Computed values

crystal	space group	functional	result
orthorhombic Pu₂CdCuO₈	Cmmm, #65	HSE06	computed E_g^dir 2.29 eV
hexagonal InCu₂Mg	P6₃/mmc, #194	r2SCAN	L* 87; CIE 1976 a* coordinate -6; b* coordinate in CIELAB colour space 12; C*_ab 13
triclinic AmCr₂F₁₂	P1̄, #2	r2SCAN+U+rVV10	average volume per atom 13 A^3/atom
Rb2NiPt2O6	C2/m	r2SCAN+U	shortest Pt–O bond length 2.04 angstrom; shortest Ni–O bond length 2.09 angstrom; shortest Rb–O bond length 2.80 angstrom
TaRh2Pt3	Fddd	r2SCAN	L* 82; CIE 1976 a* coordinate 2; b* coordinate in CIELAB colour space 3; C*_ab 3
orthorhombic Ir₂Mg₂Sc	Cmmm, #65	r2SCAN	per-atom electron population of the occupied Sc(3d) states 1.9; occupied Sc 3d band centre relative to E_F -2.54 eV; per-atom electron population of the occupied Ir(5d) states 8.4; occupied Ir 5d band centre relative to E_F -2.40 eV
orthorhombic WPuB₄	Pbam, #55	r2SCAN	shortest B–B distance 1.77 angstrom; shortest W–B bond length 2.36 angstrom; shortest Pu–B bond length 2.70 angstrom
rhombohedral Cr₂BiYO₆	R3, #146	r2SCAN+U	hole effective mass m_h* in the (001) plane 4.5 m0; hole effective mass along the c axis 5.3 m0
monoclinic SrTeS₂	C2/c, #15	r2SCAN+rVV10	E_f -1.2 eV/atom
orthorhombic AlWB₄	Immm, #71	r2SCAN	per-atom electron population of the occupied W(5d) states 5.0; occupied W 5d band centre relative to E_F -4.26 eV; per-atom electron population of the occupied Al(3p) states 1.4; occupied Al 3p band centre relative to E_F -9.05 eV; per-atom electron population of the occupied B(2p) states 2.7; occupied B 2p band centre relative to E_F -6.53 eV
tetragonal Rh₂HfMg	P4/mmm, #123	r2SCAN	plasma energy 2.76 eV; RMS Fermi velocity 4.18 ×10⁵ m/s; resistivity–mean free path product (ρλ) 31.5 ×10⁻¹⁶ Ω m²; minimum plasma frequency 2.62 eV; ω_p,max 2.83 eV; figure of merit ρλ along the optimal transport axis 28.3 ×10⁻¹⁶ Ω m²
hexagonal AuEuSb	P6₃/mmc, #194	r2SCAN+rVV10	Fermi-level density of states 0.14 per eV per atom